crystal	symmetry	method	result
Ca2Pd5Zn4	No. 69	r2SCAN meta-GGA	shortest Pd–Zn bond length 2.48 Å; shortest Ca–Zn bond length 3.21 Å
CaRu3B2	P6/mmm	r2SCAN meta-GGA	shortest Ru–B bond length 2.18 Å; nearest-neighbour Ca–Ca distance 2.93 Å
La5SSb4	No. 71	r2SCAN+rVV10	shortest La–S bond length 3.09 Å; shortest La–Sb bond length 3.19 Å
KAgSbSe3	P21/m	r2SCAN+rVV10	shortest Ag–Se bond length 2.66 Å; shortest Sb–Se bond length 2.75 Å; shortest K–Se bond length 3.31 Å
Mg2PdSn	No. 123	r2SCAN meta-GGA	shortest Mg–Pd bond length 2.74 Å; shortest Mg–Sn bond length 3.18 Å
Fe2LaMgO6	No. 1	r2SCAN+U	shortest Fe–O bond length 1.89 Å; shortest Mg–O bond length 2.06 Å; shortest La–O bond length 2.33 Å
Cu3MnSe4	No. 121	r2SCAN meta-GGA	shortest Cu–Se bond length 2.38 Å; shortest Mn–Se bond length 2.42 Å
NPtTi3	No. 140	r2SCAN meta-GGA	shortest Ti–N bond length 2.06 Å; shortest Ti–Pt bond length 2.67 Å